DFT results

Calculations on a (110)-oriented film of Ti4IrCu (about 8 Å thick, with Au for the outermost Cu) with r²SCAN (remark: doubtful) yield a work function of 4.17 eV. Calculations on a (0 1 0)-oriented SrSn2Te3 surface (C2/m) (6.8 Å film) with r²SCAN yield a work function of 4.98 eV. Calculations on a (100) film of PdZrAs2 (about 8 Å thick (on the ordered crystal's own axes), with Zn for the outermost Pd) with HSE (remark: doubtful) yield a work function of 4.59 eV. Calculations on a (1 0 0)-oriented LaNiGeN surface (P4/nmm) (5.7 Å film) with r2SCAN+rVV10 yield a work function of 3.02 eV. Calculations on a (1 1 0)-oriented Hf2VZn surface (P4/mmm) (11.6 Å film) with GGA-PBEsol yield a work function of 4.33 eV. With optB86b-vdW, we obtain for a (1 0 0)-oriented AlSnS2 surface (I4/mcm) (15.6 Å film) (remark: doubtful) a work function of 4.50 eV. Calculations on a (110)-oriented film of Ca2YZn3 (about 8 Å thick, with Mg for the outermost Ca) with rev-vdW-DF2 yield a work function of 3.84 eV. With HSE, we obtain for the (0001) surface of WCuAl (P3112) (8.5 Å film) a work function of 4.50 eV.